DFT results

Task: estimate the r²SCAN+rVV10 result for the band of the antisymmetric Si-C stretch of CH3 bonded to Si (mixed with the motion of the slab's own bonds; rock of CH3 bonded to Si; 2 modes per cell) at the reacting site before the step O-SiMe3* + MoO2Cl2 → O-MoO2Cl* + SiMe3Cl (earlier: SiMe3(NMe2) binds at O-H and loses NMe2 as HNMe2) on α-cristobalite SiO2(101) with 4.9 single silanols per nm² (1.6 nm² cell) (remark: not checked against measurements; less sure, as it couples to atoms that were held).
Answer: infrared intensity I⊥ (per cell, field perpendicular to the surface plane) 0.4 km/mol

Task: estimate the harmonic transition-state theory on rev-vdW-DF2 result for H2O(ads) → OH(ads) + H(ads) on Ru(0001) with 1.3 nm⁻² of preadsorbed hexafluoroacetylacetonate (1.59 nm² cell, hfac: hexafluoroacetylacetonate) (remark: this method missed its lab check on clean surfaces' barriers; the barrier may be too high, as the path starts above the reactants' lowest state; any barrier to entering the layer is left out).
Answer: log10 of the reactive sticking coefficient at 300 °C, neglecting site blocking by the layer -3.3